First-principles data

BiIr2O6 (P-31m) was studied in r2SCAN, where its average surface energy of the equilibrium crystal shape equals 0.895 J m⁻², its flatness of the crystal's equilibrium form equals 1.84, its Wulff shape elongation equals 1 and its formation energy ΔE_f for a 5 nm crystallite equals -0.846 eV atom⁻¹.
CsGdTe3Zn (No. 63) was studied in r2SCAN+rVV10, without spin-orbit coupling, averaged at 300 K, over all directions, where its direction-averaged hole mass equals 0.49 m_e.
Hf5InRe4 (No. 123) was studied in r2SCAN, where its volume per atom equals 18.3 Å³/atom.
Within HSE06, Dy2InSe (No. 63) (remark: 4f levels left out) is found to have a theoretical bandgap energy of 0.00 eV.
Within PBEsol, Mg31P32Ru32Si (No. 8) is found to have a theoretical bandgap energy of 0.00 eV.
Within r2SCAN, a (010)-oriented CuIrSc surface (No. 74) is found to have a specific surface energy of 1.97 J m⁻².
a (151)-oriented AlGa3Hf2 surface (No. 65) was studied in r2SCAN, where its specific surface energy equals 1.53 J m⁻².
a (010)-oriented GaNiPt3 surface (No. 63) was studied in the study of adsorption in the RPA (on RPBE's orbitals and structures), where its RPA site energy difference for adsorbed H (atop minus most favorable other site) equals 0.11 eV.
HfSiO4 (I41/amd) was studied in HSE06, where its theoretical direct gap E_g^dir equals 7.66 eV.
PbFe3(PO4)(SO4)(OH)6 (R3m) was studied in r2SCAN+U, where its magnetic moment equals 0.00 μB/atom.
Within r2SCAN+rVV10, CrGaO6Te (No. 102) is found to have a ΔE_f of -1.85 eV atom⁻¹.
Within r2SCAN, the (11-21) surface of MoAlGe (P3212) is found to have a WF of 4.49 eV.
Th2Zn17 (R-3m) was studied in r2SCAN, where its incompressibility equals 102 GPa.
NbSi (No. 71) was studied in r2SCAN, where its volume per atom equals 16.6 Å³/atom.
Within r2SCAN, BHf4N3 (No. 166) is found to have a volume per atom of 12.2 Å³/atom.
Within r2SCAN, HoP5 (P21/m) (remark: 4f moments left out) is found to have a magnetic moment of 0.00 μB/atom.